Calculated properties

Calculations on an antimony-on-osmium substitution in OsBr₄ (No. 65) (1 in 6) with mBEEF (remark: doubtful: it includes the strain energy of another functional's geometry) yield a ΔE_sub of -2.01 eV. With DFT-r2SCAN, we obtain for an arsenic-on-iron substitution in full-Heusler FeCo₂Si (1 in 8) a ΔE_sub of 2.09 eV. Calculations on a copper-on-gold substitution in Ag₃Au₂La₃ (No. 157) (1 in 6) with r2SCAN+SOC (remark: doubtful: it includes the strain energy of another functional's geometry) yield a ΔE_sub of 1.45 eV. Calculations on an iron-on-palladium substitution in A15 PdV₃ (1 in 8) with DFT-PBEsol yield a ΔE_sub of -0.39 eV. Calculations on Sc substituting for Hf (site 1 of 2) in Hf4Zr2C5 (R-3m) (1 in 12) with DFT-PBEsol yield a ΔE_sub of -0.11 eV. Calculations on Sb substituting for Bi in RbInBiH (R3m) (1 in 8) with DFT-HSE06 yield a ΔE_sub of -0.26 eV. Calculations on a lead-on-chromium substitution in C15 Cr₂Nb (1 in 16) with LAK (remark: doubtful: it includes the strain energy of another functional's geometry) yield a ΔE_sub of 1.46 eV. Calculations on As substituting for O (next to 1 Te) in γ-TeO2 (P212121) (1 in 16) with DFT-HSE06 yield a ΔE_sub of 3.98 eV. Calculations on Bi substituting for Te (site 4 of 8) in Mg3Cd5Te8 (Pm) (1 in 16) with r2SCAN+rVV10 (remark: doubtful: it includes the strain energy of another functional's geometry) yield a ΔE_sub of 2.44 eV. Calculations on Cu substituting for W in scheelite-type BaWO4 (I41/a) (1 in 4) with r2SCAN+rVV10 (remark: doubtful: it includes the strain energy of another functional's geometry) yield a ΔE_sub of 13.03 eV. With MS-B86bl, we obtain for S substituting for O (site 2 of 2) in 9R-BaRuO3 (R-3m) (1 in 18) (remark: doubtful: it includes the strain energy of another functional's geometry) a ΔE_sub of 2.23 eV. Calculations on Ag substituting for Nb in NbAu2 (P6/mmm) (1 in 9) with DFT-PBEsol (remark: doubtful) yield a ΔE_sub of 1.42 eV. Calculations on Sb substituting for Cd in CdB2GeO6 (R-3) (1 in 4) with DFT-PBEsol yield a ΔE_sub of 2.93 eV. With DFT-PBEsol, we obtain for a cadmium-on-bismuth substitution in BiNb₃ (No. 223) (1 in 8) a ΔE_sub of 1.17 eV. With DFT-PBEsol, we obtain for a gallium-on-zinc substitution (site 5 of 6) in Zn₆MgTe₇ (No. 160) (1 in 18) (remark: doubtful: it relaxed to a cell whose proportions differ from the given one's by over 8%) a ΔE_sub of 1.04 eV. Calculations on a tungsten-on-silicon substitution (site 4 of 5) in 15R-SiC (1 in 35) with DFT-PBEsol yield a ΔE_sub of 4.65 eV. With DFT-HSE06, we obtain for Y substituting for Sr in BaSrMnO4 (I4mm) (1 in 4) (remark: doubtful: it includes the strain energy of another functional's geometry) a ΔE_sub of -2.26 eV. Calculations on Al substituting for Ga (site 2 of 3) in In3Ga3PAs5 (Cm) (1 in 9) with r2SCAN+SOC (remark: doubtful: it includes the strain energy of another functional's geometry) yield a ΔE_sub of -0.39 eV. With DFT-PBEsol, we obtain for a bromine-on-sulfur substitution (3-fold site) in Chevrel-phase Mo₃S₄ (1 in 16) a ΔE_sub of -0.16 eV. With DFT-HSE06, we obtain for a magnesium-on-indium substitution in InRuLa₃ (No. 161) (1 in 6) (remark: doubtful: it includes the strain energy of another functional's geometry) a ΔE_sub of 1.25 eV. Calculations on a lanthanum-on-calcium substitution in ZrY₂CaAs₄ (No. 10) (1 in 4) with DFT-PBEsol yield a ΔE_sub of -0.72 eV. With DFT-r2SCAN, we obtain for an oxygen-on-chlorine substitution (4-fold site) in CdKCl₃ (No. 74) (1 in 18) a ΔE_sub of 2.12 eV. With SOGGA, we obtain for a bismuth-on-molybdenum substitution (site 1 of 2) in SnVMo₂S₈ (No. 156) (1 in 6) (remark: doubtful: it includes the strain energy of another functional's geometry) a ΔE_sub of 4.67 eV. Calculations on a vanadium-on-tantalum substitution (site 2 of 2) in WNbTa₂S₈ (No. 156) (1 in 6) with MACE-MPA-0 (machine-learned potential) (remark: doubtful: it includes the strain energy of another functional's geometry) yield a ΔE_sub of 0.61 eV. With MACE-MPA-0 (machine-learned potential), we obtain for Ti substituting for In in zinc-blende InSb (F-43m) (1 in 16) a ΔE_sub of 0.79 eV. With DFT-PBEsol, we obtain for a bromine-on-sulfur substitution in Zn₅SSe₃Te (No. 160) (1 in 4) a ΔE_sub of 1.37 eV. With DFT-r2SCAN, we obtain for a magnesium-on-zinc substitution in LN-type SnZnO₃ (1 in 8) a ΔE_sub of -2.82 eV. With DFT-r2SCAN, we obtain for Pd substituting for Si in 1T-SiTe2 (P-3m1) (1 in 9) (remark: doubtful: it includes the strain energy of another functional's geometry) a ΔE_sub of -1.54 eV. Calculations on a hafnium-on-yttrium substitution (13-fold site) in AuRh₃Y₄ (No. 123) (1 in 16) with DFT-PBEsol yield a ΔE_sub of 0.32 eV. Calculations on a tungsten-on-titanium substitution (site 2 of 2) in Ti₄ZrN₂ (No. 166) (1 in 16) with r2SCAN+rVV10 yield a ΔE_sub of 1.80 eV. With DFT-r2SCAN, we obtain for Mg substituting for In in Ba2In2O5 (C2/m) (1 in 8) a ΔE_sub of -0.40 eV. With PET-MAD-S 1.6 (machine-learned potential), we obtain for an indium-on-gallium substitution in AlGa₂Ir₃ (No. 123) (1 in 8) a ΔE_sub of 1.00 eV.